Simulation summary

KInCl₄ (No. 82)
functional: RPA@r²SCAN
formation enthalpy: -1.61 eV/atom

ordered Hf₀.₇₅Zr₀.₂₅C (No. 139)
functional: r2SCAN
D(E) averaged from about 0.2 eV below to about 0.2 eV above EF: 0.121 states/eV per atom

SrSF (No. 12)
functional: HSE06
calculated VBM–CBM gap: 3.88 eV

Ca₃Ag (No. 187), on the lattice of Ca3Mg
functional: BEEF-vdW
D(E) averaged from about 0.2 eV below to about 0.2 eV above EF: 0.894 states/eV per atom
Fermi-surface average of vF: 3.841 10⁵ m/s

ZrVAg (No. 129), at 2.5 GPa
functional: HSE06
D(E) averaged from about 0.2 eV below to about 0.2 eV above EF: 0.610 states/eV per atom

Zr₂Ta₂Pt (No. 139)
functional: TM
D(E) averaged from about 0.2 eV below to about 0.2 eV above EF: 0.945 states/eV per atom

NbMo₃ (No. 71), at 8 GPa
functional: BLYP
remark: without LO-TO splitting
highest Γ-point phonon frequency: 257 cm-1

Sr₂SeS₂ (No. 12)
functional: PBEsol
lowest zone-centre optic mode frequency (negative when imaginary): 76.23 cm-1